Hf2BC (space group Amm2); HSE; density of electronic states g(E) within roughly 0.2 eV on either side of the Fermi level: 0.230 states/eV per atom; average electron speed at the Fermi level: 6.820 10⁵ m/s; polycrystalline shear modulus in the Voigt-Reuss-Hill approximation: 168.8 GPa; Young's modulus (Voigt–Reuss–Hill average): 402.1 GPa; polycrystalline Poisson's ratio ν (Hill average): 0.191; polycrystalline longitudinal sound velocity: 5.835 km/s
CsIrTe2 (space group P63/mmc); GGA-PBEsol; Debye temperature from elastic constants: 194.3 K
WGe2 (space group P6222), on the lattice of CrGe2; GGA-PBEsol (remark: without LO-TO splitting); highest optical phonon frequency at Γ: 297 1/cm
tetragonal Cd4 Mg1 Se5 (space group I-4); PET-OMAD-S+D3(BJ) (machine-learned potential); elastic stiffness c44: 19.53 GPa; polycrystalline Poisson's ratio ν (Hill average): 0.392; polycrystalline longitudinal sound velocity: 3.659 km/s; transverse elastic wave velocity in the polycrystal: 1.545 km/s; Debye temperature from elastic constants: 173.7 K
NaNO3 (space group R-3c), on the lattice of AgNO3; mBJ; calculated minimum direct band gap: 5.609 eV
NaCaLaBr6 (space group P3); PET-MAD-S 1.6 (machine-learned potential); elastic stiffness c44: 22.27 GPa; polycrystalline Poisson's ratio ν (Hill average): 0.310; polycrystalline longitudinal sound velocity: 3.572 km/s; transverse elastic wave velocity in the polycrystal: 1.872 km/s; Debye temperature from elastic constants: 204.9 K
orthorhombic Ge1 Nb1 Si1 Ti1 (space group Pmm2); PET-MAD-S 1.6 (machine-learned potential) (remark: doubtful: it relaxed to a cell whose proportions differ from the given one's by over 8%); formation energy per atom: -0.38 eV per atom
AuInAg (space group R-3m); MACE-MPA-0 (machine-learned potential); elastic stiffness c11: 82.37 GPa; elastic stiffness c12: 58.35 GPa; elastic stiffness c13: 44.71 GPa; elastic stiffness c33: 49.49 GPa; elastic stiffness c44: -5.76 GPa